Computed values

| Formula | Space group | Theory | Result |
|---|---|---|---|
| Cu₂TiZr | P4/mmm | r2SCAN | width of the hyperbolic region 0.00 eV; mean imaginary dielectric constant ε₂ due to interband transitions at wavelengths of 800 to 2500 nm 41 |
| C₂₆H₃₆CoN₂O₁₄ | P-1 | r2SCAN+rVV10 | 2p-projected electron count per C site in the occupied bands 2.6; C 2p-band center vs. VBM (occupied states) -5.92 eV; 2p-projected electron count per O site in the occupied bands 4.8; O 2p-band center vs. VBM (occupied states) -5.24 eV |
| Ru₂MgSrO₈ | P-3m1 | r2SCAN | bulk modulus 60 GPa |
| W3MoTe2Se2S4 | P3m1 | r2SCAN+rVV10 | electronic density of states N(EF) with SO coupling 0.08 per eV per atom |